First-principles data

MACE-MPA-0 (machine-learned potential) predicts that AuPt₂Zn in I4̄m2 (-3% (001) biaxial strain, out-of-plane dimension fixed) has a lowest q = 0 optical phonon frequency ν_opt (minus sign if imaginary) of 87.18 1/cm.
MACE-MPA-0 (machine-learned potential) gives Mn₂CoSn in F4̄3m (+2.4% [111] uniaxial strain, lateral dimensions fixed) a lowest q = 0 optical phonon frequency ν_opt (minus sign if imaginary) of 134.4 1/cm.
DFT-PBEsol predicts that RaAu₂Br₆ in Immm (in the RaAu₂Cl₆ lattice) has a lowest q = 0 optical phonon frequency ν_opt (minus sign if imaginary) of -42.68 1/cm.
AM05 gives Na2LiRhH6 in P-3m1 (-0.8% biaxial strain in the (0001) plane) a lowest q = 0 optical phonon frequency ν_opt (minus sign if imaginary) of 133.4 1/cm.
MACE-MPA-0 (machine-learned potential) gives AuCd-type MoIr ([001] axis strained uniaxially by -2%) a lowest q = 0 optical phonon frequency ν_opt (minus sign if imaginary) of 104.4 1/cm.
vdW-DF2 gives MgLiVO4 in Cmcm (at 5 GPa) a lowest q = 0 optical phonon frequency ν_opt (minus sign if imaginary) of 113.6 1/cm.
DFT-PBEsol gives YScO4 in Cm a lowest q = 0 optical phonon frequency ν_opt (minus sign if imaginary) of 163.8 1/cm, a relative permittivity ε_r (electronic contribution, averaged over directions) of 4.587 and a static refractive index n(0) averaged over directions of 2.142.
MACE-MPA-0 (machine-learned potential) gives BAl₃P₃As in Pm a lowest q = 0 optical phonon frequency ν_opt (minus sign if imaginary) of 81.78 1/cm.